Calculated properties

With HSE06, we obtain for the (010) monoclinic Nb3WMo2 surface (#8) (8.0 Å thick film) (remark: doubtful: it includes the strain energy of another functional's geometry) a surface energy per unit area of 3.38 J/m².

Calculations on a (100) film of NbPd (about 9 Å thick (on the ordered crystal's own axes), with V for the outermost Nb) with r²SCAN yield a theoretical bandgap of 0.00 eV.